When diffusion of S along the Σ11 (332)[1-10] symmetric tilt GB in fcc Cu is calculated with PBEsol (remark: the same calculation in r2SCAN missed its lab check), the activation energy including any defect formation (along [1-10]) is 0.65 eV, the activation energy including any defect formation (along [11-3]) is 1.41 eV, the activation energy in the easiest direction minus the bulk's is -0.96 eV and the activation energy in the easiest direction minus the bulk's, plus the segregation energy is -1.59 eV.
We ran RPBE on diffusion of Al along the Σ9 (221)[1-10] symmetric tilt grain boundary of fcc Ir (remark: the same calculation in r2SCAN missed its lab check) and found that its activation energy including any defect formation (along [1-10]) is 2.08 eV, its activation energy including any defect formation (along [11-4]) is 2.77 eV, its activation energy in the easiest direction minus the bulk's is -1.77 eV and its activation energy in the easiest direction minus the bulk's, plus the segregation energy is -1.90 eV.
When W diffusion along the (10-12)[1-210] symmetric tilt grain boundary in hcp Ru is calculated with r²SCAN (remark: this method missed its lab check), the activation energy including any defect formation (along [1-210]) is 3.87 eV, the activation energy including any defect formation (along [10-1-1]) is 4.18 eV, the activation energy in the easiest direction minus the bulk's is -1.39 eV and the activation energy in the easiest direction minus the bulk's, plus the segregation energy is -1.59 eV.